DFT results

La2Hf2O7 (lanthanum hafnium oxide) (P2_1) by DFT-r2SCAN (remark: signs depend on the cell's orientation) => e14 coefficient -0.06 C/m2, e16 coefficient -0.03 C/m2, e21 coefficient -0.87 C/m2, e22 coefficient -0.66 C/m2, e23 coefficient -0.93 C/m2, e25 coefficient 0.00 C/m2